DFT results

Nb3Al5 (space group P4/mmm), Fe substituting for Al (next to 6 Al and 6 Nb), 1 in 20 | r2SCAN | density of states within about 0.4 eV of the Fermi energy 0.401 states/eV per atom | spin polarization around the Fermi energy -9.26 % | largest local spin magnetic moment μ_spin 2.723 Bohr magnetons
CuAl2-type Sn2Fe, Re replacing Sn, on 1 of 16 sublattice sites | PBEsol (remark: not the ground state) | density of states within about 0.4 eV of the Fermi energy 0.706 states/eV per atom | spin polarization around the Fermi energy -22.72 % | net μ_spin per cell 12.24 Bohr magnetons | largest local spin magnetic moment μ_spin 1.633 Bohr magnetons
Ti2GaC MAX phase (space group P6_3/mmc) | MS1 | density of states within about 0.4 eV of the Fermi energy 0.357 states/eV per atom
Mg2La3Ag (space group P4/mmm) | r2SCAN+SOC | density of states within about 0.4 eV of the Fermi energy 0.988 states/eV per atom
Hf2Ti5N7 (space group R-3m), O_N (site 1 of 4), with 14.3% oxygen | rev-vdW-DF2 | density of states within about 0.4 eV of the Fermi energy 0.405 states/eV per atom
Zr2Ta2MoC5 (space group Cm) | OFR2 | density of states within about 0.4 eV of the Fermi energy 0.310 states/eV per atom
YV6Sn6 (space group P6/mmm), Sb substituting for Sn (6-fold site), 1 in 18 | r2SCAN | density of states within about 0.4 eV of the Fermi energy 0.569 states/eV per atom
Ti3Ta4SiC4 (space group P3m1) | HSE06 | density of states within about 0.4 eV of the Fermi energy 0.379 states/eV per atom
Rh8Al7Sb (space group Cmmm), middle pair | r2SCAN | density of states within about 0.4 eV of the Fermi energy 0.317 states/eV per atom | E(pair) − E(isolated defects) -0.615 eV
CaPtP (space group P-3m1), neutral V_P, 54-atom simulation cell | TM | density of states within about 0.4 eV of the Fermi energy 0.515 states/eV per atom
Fe2Pt3 (space group Fdd2), neutral V_Pt (site 1 of 2), 30-atom simulation cell | PBEsol | density of states within about 0.4 eV of the Fermi energy 0.889 states/eV per atom | spin polarization around the Fermi energy -44.38 % | net μ_spin per cell 42.6 Bohr magnetons | largest local spin magnetic moment μ_spin 3.124 Bohr magnetons
Ag5Zn2Ga4 (space group P-1) | HISS | density of states within about 0.4 eV of the Fermi energy 0.221 states/eV per atom
SnGe11 (space group C222) | GFN1-xTB (tight binding) | density of states within about 0.4 eV of the Fermi energy 0.073 states/eV per atom
Zr3Ti5N8 (space group F222), C substituting for N (site 2 of 5), 1 in 16 | PBEsol | density of states within about 0.4 eV of the Fermi energy 0.401 states/eV per atom
Pt11In5 (space group P2/m) | HSE12s | density of states within about 0.4 eV of the Fermi energy 0.349 states/eV per atom
Au2Ag (space group Pnma), neutral Au_Ag, 24-atom simulation cell | PBEsol | density of states within about 0.4 eV of the Fermi energy 0.264 states/eV per atom
Cd4FeOTe3Se (space group P1) | SCAN+rVV10 (remark: doubtful: the run may have ended in a false, metastable or unconverged electronic or spin state) | density of states within about 0.4 eV of the Fermi energy 0.278 states/eV per atom | spin polarization around the Fermi energy -95.55 %
Sr3Fe2SnO9 (space group P-3), neutral V_O (next to 2 Fe), 45-atom simulation cell | HSE06 | density of states within about 0.4 eV of the Fermi energy 0.026 states/eV per atom | spin polarization around the Fermi energy 99.90 % | net μ_spin per cell 26 Bohr magnetons | largest local spin magnetic moment μ_spin 3.866 Bohr magnetons
Zr5CoSb3 (space group P6_3/mcm), Ti_Zr (17-fold site), 1/20 substitution | LDA | density of states within about 0.4 eV of the Fermi energy 0.737 states/eV per atom
Hf2Ga2Al (space group Fdd2), neutral N interstitial, 30-atom cell | HSE12s | density of states within about 0.4 eV of the Fermi energy 0.325 states/eV per atom
Sn3Ge7Si2 (space group C2), neutral Ge_Si, 36-atom simulation cell | HISS | density of states within about 0.4 eV of the Fermi energy 0.010 states/eV per atom
Y3Sn7 (space group Cmmm), neutral V_Sn (site 1 of 4), 30-atom simulation cell | PBEsol | density of states within about 0.4 eV of the Fermi energy 0.396 states/eV per atom
NbMoCo8Al2 (space group P3m1), neutral V_Al (next to 3 Al, 12 Co and 1 Nb), 36-atom simulation cell | r2SCAN+rVV10 | density of states within about 0.4 eV of the Fermi energy 0.927 states/eV per atom | spin polarization around the Fermi energy -40.16 % | largest local spin magnetic moment μ_spin 1.844 Bohr magnetons
AgAl6 (space group R-3m), Cd substituting for Ag, 1 in 4 | SOGGA | density of states within about 0.4 eV of the Fermi energy 0.350 states/eV per atom